Crystal	Space group	Case	Method	Remark	Result
Fe11Si5	Pm-3m	Si-site vanadium (site 1 of 3), 20% V	PBEsol+DMFT	-	maximum long-time d-shell magnetic moment in the paramagnetic phase 2.349 Bohr magnetons; maximum instantaneous local moment of a d shell 2.611 Bohr magnetons
MgRuGa2	P2_1/c	(010) surface plane, 11.1 Å film	PBEsol+DMFT	-	maximum long-time d-shell magnetic moment in the paramagnetic phase 0.173 Bohr magnetons; maximum instantaneous local moment of a d shell 1.422 Bohr magnetons; quasiparticle mass renormalization 1.098
SrV3O7	Pmmn	-	PBEsol+DMFT	-	maximum long-time d-shell magnetic moment in the paramagnetic phase 1.016 Bohr magnetons; maximum instantaneous local moment of a d shell 1.604 Bohr magnetons
V3B4	C2/m	-	PBEsol+DMFT	-	maximum long-time d-shell magnetic moment in the paramagnetic phase 0.107 Bohr magnetons; maximum instantaneous local moment of a d shell 1.763 Bohr magnetons; quasiparticle mass renormalization 1.179
ordered Hf2.5Zr3.5FeNi	C2	-	PBEsol+DMFT	-	maximum long-time d-shell magnetic moment in the paramagnetic phase 0.478 Bohr magnetons; maximum instantaneous local moment of a d shell 1.767 Bohr magnetons; quasiparticle mass renormalization 1.192
Mg2Sc2MnS6	C2/m	(110) surface plane, 15.7 Å film	PBEsol+DMFT	-	maximum long-time d-shell magnetic moment in the paramagnetic phase 4.761 Bohr magnetons; maximum instantaneous local moment of a d shell 4.786 Bohr magnetons
Mn3Ga	P63/mmc	(10-10) surface, 4.4 Å film	PBEsol+DMFT	not the ground state	maximum long-time d-shell magnetic moment in the paramagnetic phase 1.973 Bohr magnetons; maximum instantaneous local moment of a d shell 2.741 Bohr magnetons; quasiparticle mass renormalization 4.379
Hf2TiCrN4	I-4m2	(100) surface plane, 8.8 Å film	PBEsol+DMFT	-	maximum long-time d-shell magnetic moment in the paramagnetic phase 3.931 Bohr magnetons; maximum instantaneous local moment of a d shell 4.055 Bohr magnetons